Simulation summary

Crystal; Space group; Method; Result
WOI3; P42/mnm, no. 136; r²SCAN+U+rVV10; "electron effective mass for density of states calculations 7.0 m0; effective conduction band density of states (300 K) 4.6e+20 per cm³; energy separation to the next conduction band of the same spin 0.00 eV; effective mass of a hole (m*h) 0.93 m0; hole DOS effective mass 2.9 m0; NV (300 K) 1.2e+20 per cm³"
LuTiO3; Pnma, no. 62; r²SCAN+U; "electron effective mass for density of states calculations 2.4 m0; effective conduction band density of states (300 K) 9.6e+19 per cm³; energy separation to the next conduction band of the same spin 0.00 eV; absolute energy difference between the majority- and minority-spin conduction band edges 0.58 eV; effective mass of a hole (m*h) 6.1 m0; hole DOS effective mass 8.1 m0"
CaLaAgTe2Se; Cmcm, no. 63; r²SCAN+rVV10; "electron effective mass for density of states calculations 0.98 m0; effective conduction band density of states (300 K) 2.4e+19 per cm³; energy separation to the next conduction band 0.15 eV; effective mass of a hole (m*h) 0.69 m0; hole DOS effective mass 0.66 m0; NV (300 K) 1.3e+19 per cm³"
SrHf(PO4)2; C2/c, no. 15; r²SCAN; "electron effective mass for density of states calculations 4.2 m0; effective conduction band density of states (300 K) 2.2e+20 per cm³; energy separation to the next conduction band 0.00 eV; effective mass of a hole (m*h) 6.1 m0; hole DOS effective mass 8.7 m0; NV (300 K) 6.4e+20 per cm³"
Li3MoO4; Pmmn, no. 59; r²SCAN+U; "electron effective mass for density of states calculations 4.4 m0; effective conduction band density of states (300 K) 2.3e+20 per cm³; energy separation to the next conduction band of the same spin 0.24 eV; effective mass of a hole (m*h) 8.4 m0; hole DOS effective mass 11 m0; NV (300 K) 8.6e+20 per cm³"
Tb5Dy3N8; R-3m, no. 166; r²SCAN; "electron effective mass for density of states calculations 0.52 m0; effective conduction band density of states (300 K) 9.5e+18 per cm³; energy separation to the next conduction band 0.00 eV; effective mass of a hole (m*h) 0.46 m0; hole DOS effective mass 1.2 m0; NV (300 K) 3.2e+19 per cm³"
Li2NbI6; R-3, no. 148; r²SCAN+rVV10; "electron effective mass for density of states calculations 0.88 m0; effective conduction band density of states (300 K) 2.1e+19 per cm³; energy separation to the next conduction band of the same spin 0.13 eV; absolute energy difference between the majority- and minority-spin conduction band edges 0.57 eV; effective mass of a hole (m*h) 3.3 m0; hole DOS effective mass 3.7 m0"
C10H10N4O6; Fdd2, no. 43; r²SCAN+rVV10; "electron effective mass for density of states calculations 5.7 m0; effective conduction band density of states (300 K) 3.5e+20 per cm³; energy separation to the next conduction band 0.00 eV; hole DOS effective mass 23 m0; NV (300 K) 2.8e+21 per cm³; energy separation between the two highest valence bands 0.00 eV"
Rb3AsS4; I-43m, no. 217; r²SCAN+rVV10; "electron effective mass for density of states calculations 0.85 m0; effective conduction band density of states (300 K) 2e+19 per cm³; energy separation to the next conduction band 2.21 eV; effective mass of a hole (m*h) 2.4 m0; hole DOS effective mass 4.4 m0; NV (300 K) 2.3e+20 per cm³"
Tl2CaBr4; Pbam, no. 55; r²SCAN+rVV10; "electron effective mass for density of states calculations 0.89 m0; effective conduction band density of states (300 K) 2.1e+19 per cm³; energy separation to the next conduction band 0.00 eV; effective mass of a hole (m*h) 0.83 m0; hole DOS effective mass 1.2 m0; NV (300 K) 3.1e+19 per cm³"
BiCuGe2S6; C2/c; r²SCAN; "electron effective mass for density of states calculations 0.80 m0; effective conduction band density of states (300 K) 1.8e+19 per cm³; energy separation to the next conduction band 0.53 eV; effective mass of a hole (m*h) 1.1 m0; hole DOS effective mass 1.2 m0; NV (300 K) 3.3e+19 per cm³"
Sc7BBr12; R-3, no. 148; r²SCAN+rVV10; "electron effective mass for density of states calculations 2.4 m0; effective conduction band density of states (300 K) 9.2e+19 per cm³; energy separation to the next conduction band of the same spin 0.00 eV; effective mass of a hole (m*h) 3.5 m0; hole DOS effective mass 3.4 m0; NV (300 K) 1.6e+20 per cm³"
Rb2PbCl6; Fm-3m, no. 225; r²SCAN+rVV10; "electron effective mass for density of states calculations 0.40 m0; effective conduction band density of states (300 K) 6.4e+18 per cm³; energy separation to the next conduction band 4.89 eV; effective mass of a hole (m*h) 2.1 m0; hole DOS effective mass 7.8 m0; NV (300 K) 5.5e+20 per cm³"
CuIn4AlSe8; P-42m, no. 111; r²SCAN+rVV10; "electron effective mass for density of states calculations 0.15 m0; effective conduction band density of states (300 K) 1.4e+18 per cm³; energy separation to the next conduction band 0.88 eV; effective mass of a hole (m*h) 1.7 m0; hole DOS effective mass 10 m0; NV (300 K) 7.9e+20 per cm³"
SrCrO4; I41/amd, no. 141; r²SCAN; "electron effective mass for density of states calculations 1.5 m0; effective conduction band density of states (300 K) 4.6e+19 per cm³; energy separation to the next conduction band 0.30 eV; effective mass of a hole (m*h) 5.6 m0; hole DOS effective mass 7.2 m0; NV (300 K) 4.9e+20 per cm³"
Tl4TiS4; P21/c, no. 14; r²SCAN+rVV10; "electron effective mass for density of states calculations 7.0 m0; effective conduction band density of states (300 K) 4.7e+20 per cm³; energy separation to the next conduction band 0.00 eV; effective mass of a hole (m*h) 3.2 m0; hole DOS effective mass 5.8 m0; NV (300 K) 3.5e+20 per cm³"
Na2UCl6; P42/mnm, no. 136; r²SCAN+U; "electron effective mass for density of states calculations 15 m0; effective conduction band density of states (300 K) 1.4e+21 per cm³; energy separation to the next conduction band of the same spin 0.00 eV; absolute energy difference between the majority- and minority-spin conduction band edges 0.93 eV; effective mass of a hole (m*h) 32 m0; hole DOS effective mass 14 m0"
Y4Ga2O9; Pbcn, no. 60; r²SCAN; "electron effective mass for density of states calculations 0.45 m0; effective conduction band density of states (300 K) 7.5e+18 per cm³; energy separation to the next conduction band 0.72 eV; effective mass of a hole (m*h) 4.3 m0; hole DOS effective mass 8.3 m0; NV (300 K) 6e+20 per cm³"
(NH4)2MnF6; P63mc, no. 186; r²SCAN+U+rVV10; "electron effective mass for density of states calculations 15 m0; effective conduction band density of states (300 K) 1.5e+21 per cm³; energy separation to the next conduction band of the same spin 0.00 eV; absolute energy difference between the majority- and minority-spin conduction band edges 0.68 eV; effective mass of a hole (m*h) 31 m0; hole DOS effective mass 30 m0"
Fr2ZnF4; I4/mmm, no. 139; r²SCAN; "electron effective mass for density of states calculations 0.38 m0; effective conduction band density of states (300 K) 5.8e+18 per cm³; energy separation to the next conduction band 1.84 eV; effective mass of a hole (m*h) 4.4 m0; hole DOS effective mass 15 m0; NV (300 K) 1.4e+21 per cm³"
NiMn2O4; Imma; r²SCAN+U; "electron effective mass for density of states calculations 1.5 m0; effective conduction band density of states (300 K) 4.6e+19 per cm³; energy separation to the next conduction band of the same spin 0.00 eV; absolute energy difference between the majority- and minority-spin conduction band edges 1.31 eV; effective mass of a hole (m*h) 3.4 m0; hole DOS effective mass 2.9 m0"
C18H19BrO2; P21, no. 4; r²SCAN+rVV10; "electron effective mass for density of states calculations 4.5 m0; effective conduction band density of states (300 K) 2.4e+20 per cm³; energy separation to the next conduction band 0.00 eV; hole DOS effective mass 14 m0; NV (300 K) 1.3e+21 per cm³; energy separation between the two highest valence bands 0.00 eV"
Ca6P3N; R-3; r²SCAN+rVV10; "electron effective mass for density of states calculations 0.31 m0; effective conduction band density of states (300 K) 4.4e+18 per cm³; energy separation to the next conduction band 0.63 eV; effective mass of a hole (m*h) 2.6 m0; hole DOS effective mass 4.6 m0; NV (300 K) 2.4e+20 per cm³"
SrSi(AsO4)2; C2/m, no. 12; r²SCAN; "electron effective mass for density of states calculations 0.48 m0; effective conduction band density of states (300 K) 8.3e+18 per cm³; energy separation to the next conduction band 1.59 eV; effective mass of a hole (m*h) 2.1 m0; hole DOS effective mass 4.5 m0; NV (300 K) 2.4e+20 per cm³"
NaLi2USe4; I4/mmm, no. 139; r²SCAN; "electron effective mass for density of states calculations 4.9 m0; effective conduction band density of states (300 K) 2.8e+20 per cm³; energy separation to the next conduction band of the same spin 0.06 eV; effective mass of a hole (m*h) 0.73 m0; hole DOS effective mass 2.6 m0; NV (300 K) 1.1e+20 per cm³"
K2ThSeS2; C2/m, no. 12; r²SCAN+rVV10; "electron effective mass for density of states calculations 1.2 m0; effective conduction band density of states (300 K) 3.2e+19 per cm³; energy separation to the next conduction band 0.21 eV; effective mass of a hole (m*h) 3.5 m0; hole DOS effective mass 4.0 m0; NV (300 K) 2e+20 per cm³"
C3H7NO7Zn; P212121; r²SCAN+rVV10; "electron effective mass for density of states calculations 7.4 m0; effective conduction band density of states (300 K) 5.1e+20 per cm³; energy separation to the next conduction band 0.00 eV; effective mass of a hole (m*h) 3.8 m0; hole DOS effective mass 5.6 m0; NV (300 K) 3.3e+20 per cm³"
C10H16FeN6O2; Cc, no. 9; r²SCAN+rVV10; "electron effective mass for density of states calculations 8.9 m0; effective conduction band density of states (300 K) 6.7e+20 per cm³; energy separation to the next conduction band 0.00 eV; effective mass of a hole (m*h) 15 m0; hole DOS effective mass 7.8 m0; NV (300 K) 5.4e+20 per cm³"
RbCe2CuS4; Cmcm, no. 63; r²SCAN+rVV10; "electron effective mass for density of states calculations 1.1 m0; effective conduction band density of states (300 K) 3e+19 per cm³; energy separation to the next conduction band of the same spin 0.00 eV; hole DOS effective mass 29 m0; NV (300 K) 3.9e+21 per cm³; energy offset ΔE to the next same-spin valence band 0.00 eV"
C8H12CdCl2N6O6; P-1, no. 2; r²SCAN+rVV10; "electron effective mass for density of states calculations 12 m0; effective conduction band density of states (300 K) 1.1e+21 per cm³; energy separation to the next conduction band 0.00 eV; effective mass of a hole (m*h) 8.4 m0; hole DOS effective mass 11 m0; NV (300 K) 9.4e+20 per cm³"
ZrCl4; P2/c, no. 13; r²SCAN+rVV10; "electron effective mass for density of states calculations 6.9 m0; effective conduction band density of states (300 K) 4.5e+20 per cm³; energy separation to the next conduction band 0.00 eV; effective mass of a hole (m*h) 2.6 m0; hole DOS effective mass 5.3 m0; NV (300 K) 3.1e+20 per cm³"
arsenolite (As4O6); Fd-3m; r²SCAN+rVV10; "electron effective mass for density of states calculations 4.3 m0; effective conduction band density of states (300 K) 2.2e+20 per cm³; energy separation to the next conduction band 0.00 eV; effective mass of a hole (m*h) 5.6 m0; hole DOS effective mass 19 m0; NV (300 K) 2e+21 per cm³"